Crystal, Case, Theory, Remark, Result
F-covered Rh(111) (1.0 F atoms per nm² on the terrace), "etch step *RhF3 + *F → RhF4(g) (the Rh is an adatom, and takes F from the terrace), 0.99 nm² cell", rev-vdW-DF2//r2SCAN+rVV10, not checked against measurements; its electronic state is in doubt; r2SCAN+rVV10's magnetism here may be an artefact; the initial surface has a lower form, "reaction energy (to the adsorbed products, before desorption) -0.13 eV; reaction energy (to the adsorbed product in its lowest form found) -0.32 eV"
reaction AlH2(hfac)* → AlH(hfac)* + H* on Cu(111), hfac: hexafluoroacetylacetonate, rev-vdW-DF2, this method puts whole depositions too far uphill; a bond is so stretched that an adsorbate may be little more than its pieces, reaction energy (each species adsorbed separately) -0.27 eV
surface decomposition of CH3Cl* to CH3* + Cl* on the Al termination of Ni2Al3(10-11), -, RPBE//rev-vdW-DF2, not checked against measurements, reaction energy (each species adsorbed separately) -2.59 eV
"Ge(110), with one F on each top Ge atom", "etch step (*Ge)GeF3 + *Ge-F → *Ge + *Ge + GeF4(g) (GeF4 leaving, with a neighbour's F; once the site has reacted with 2 F2), 1.36 nm² cell", rev-vdW-DF2//r2SCAN+rVV10, r2SCAN+rVV10 missed its lab check on desorption; may include the relief of strain in an etched pit; other bonds change too, reaction energy (to the separated products) 0.27 eV
reaction AlH2(Me-amd)* → AlH2* + Me-amd* on Al/Cu-terminated θ-CuAl2(101), "Me-amd: N,N'-dimethylacetamidinate", r2SCAN+rVV10//rev-vdW-DF2, this method puts whole depositions too far uphill, reaction energy (each species adsorbed separately) 0.39 eV
*CH3C(CH2)O → *CH3C(CH)O + *H over Pt(111), -, optB88-vdW//rev-vdW-DF2, not checked against measurements, reaction energy (each species adsorbed separately) -0.05 eV
scission of Zr(CH3)F3* into ZrF3* and CH3* on Al-terminated ZrAl3 (110) in the D0₂₃ (ZrAl3-type) structure, -, rev-vdW-DF2, this method puts whole depositions too far uphill, reaction energy (each species adsorbed separately) 0.60 eV
surface decomposition of CH2CNH* to CH2CN* + H* on the Al termination of NiAl(100), -, rev-vdW-DF2, not checked against measurements, reaction energy (each species adsorbed separately) -0.22 eV